Calculated properties

4H-SiC, complex of a B substitutional on Si and a Sc substitutional on Si, 4H polytype, charge 0, C1 symmetry, local vibrational mode: the highest of 3, mainly a stretch of C-B by DFT-r2SCAN (remark: may lie within the host's longitudinal optical band) → Δω_harm (¹¹B→¹⁰B at defect B) 19.3 cm-1
adsorbate-free Ti(0001), C atom (in C6H5CoO; bonded to H, 2 C and Co, and to Ti of the surface) of the adsorbed product of the step CoCp(CO)2 → Co(C5H5)(CO)* + CO*, coverage = 0.84/nm2 by r²SCAN on r²SCAN+rVV10 geometries (remark: the product may have lower forms) → atoms-in-molecules (AIM) charge on C in the ground state -0.23 e, QTAIM charge of C in the presence of the core hole, including the hole's charge -1.27 e, adsorbate's uptake of Bader electrons in response to core ionisation (overstates the charge transfer) 0.66
gaseous Nb(SH)3, name: tris(sulfanyl)niobium by binary-encounter-Bethe (BEB) theory on G0W0 levels//ωB97X-D3(BJ) (remark: not checked against measurements) → 50 eV total electron ionisation (EI) cross-section 18.6 Å², 70 eV total electron ionisation (EI) cross-section 18.7 Å², 100 eV total electron ionisation (EI) cross-section 17.4 Å², 200 eV total electron ionisation (EI) cross-section 13.1 Å², 500 eV total electron ionisation (EI) cross-section 7.33 Å², 1000 eV total electron ionisation (EI) cross-section 4.36 Å²
excess chlorine atom in a-Mo2C, single supercell, most stable site, Mo neighbour distances 2.35, 2.40, 2.42, 2.47, 2.52 Å by DFT-r2SCAN (remark: a most stable site has a host atom moved to another place, and a lower one may have been missed; a learned potential made the glass) → Cl vib. freq. (lowest of 3, fixed host) 240 cm-1, Cl local vibrational mode (LVM) frequency (middle of three, fixed host) 347 cm-1, Cl vib. freq. (highest of 3, fixed host) 374 cm-1